DFT results

## Ac4Mn3NiO12 in R-3, no. 148, double counting: following, kelvin: 600
PBEsol+DMFT at 600 K, paramagnetic results
largest screened local moment along one axis from paramagnetic DMFT: 4.6 μB
highest DMFT-calculated instantaneous local moment along the quantization axis: 4.66 μB

## CrF6Li3 in R3, no. 146, double counting: following, kelvin: 600
PBEsol+DMFT at 600 K, paramagnetic results
largest screened local moment along one axis from paramagnetic DMFT: 2.9 μB
highest DMFT-calculated instantaneous local moment along the quantization axis: 3.02 μB

## Au3Cl6Fe in P-31m, no. 162, double counting: fixed, kelvin: 600
PBEsol+DMFT at 600 K with a fixed double counting, paramagnetic results
largest screened local moment along one axis from paramagnetic DMFT: 3.6 μB
highest DMFT-calculated instantaneous local moment along the quantization axis: 3.65 μB

## F12K2Mn3 in R-3m, no. 166, double counting: following, kelvin: 600
PBEsol+DMFT at 600 K, paramagnetic results
largest screened local moment along one axis from paramagnetic DMFT: 4.9 μB
highest DMFT-calculated instantaneous local moment along the quantization axis: 4.87 μB

## Cl5MnRb2 in P4/mmm, no. 123, double counting: following, kelvin: 600
PBEsol+DMFT at 600 K, paramagnetic results
largest screened local moment along one axis from paramagnetic DMFT: 4.1 μB
highest DMFT-calculated instantaneous local moment along the quantization axis: 4.16 μB

## Cl6FeNb in C2, no. 5, u: 4.4, double counting: fixed, kelvin: 600
PBEsol+DMFT at 600 K with U = 4.4 eV and a fixed double counting, paramagnetic results
largest screened local moment along one axis from paramagnetic DMFT: 3.7 μB
highest DMFT-calculated instantaneous local moment along the quantization axis: 3.74 μB

## Na6PdI8 in Fm-3m, double counting: fixed, kelvin: 600
PBEsol+DMFT at 600 K with a fixed double counting, paramagnetic results
largest screened local moment along one axis from paramagnetic DMFT: 0.8 μB
highest DMFT-calculated instantaneous local moment along the quantization axis: 1.10 μB

## Br3V in P63/mcm, no. 193, double counting: following, kelvin: 600
PBEsol+DMFT at 600 K, paramagnetic results
largest screened local moment along one axis from paramagnetic DMFT: 2.0 μB
highest DMFT-calculated instantaneous local moment along the quantization axis: 2.32 μB

## infinite-layer CaCuO2, u: 12.0, double counting: following, kelvin: 600
PBEsol+DMFT at 600 K with U = 12 eV, paramagnetic results
largest screened local moment along one axis from paramagnetic DMFT: 0.8 μB
highest DMFT-calculated instantaneous local moment along the quantization axis: 0.94 μB

## CoGaAlO4 in Imma, double counting: following, kelvin: 600
PBEsol+DMFT at 600 K, paramagnetic results
largest screened local moment along one axis from paramagnetic DMFT: 2.9 μB
highest DMFT-calculated instantaneous local moment along the quantization axis: 2.90 μB

## LiO6V3 in Pnnm, no. 58, double counting: following, kelvin: 600
PBEsol+DMFT at 600 K, paramagnetic results
largest screened local moment along one axis from paramagnetic DMFT: 1.9 μB
highest DMFT-calculated instantaneous local moment along the quantization axis: 2.16 μB

## LiNiMnO4 in Imma, u: 12.0, double counting: following, kelvin: 600
PBEsol+DMFT at 600 K with U = 12 eV, paramagnetic results
largest screened local moment along one axis from paramagnetic DMFT: 3.0 μB
highest DMFT-calculated instantaneous local moment along the quantization axis: 3.15 μB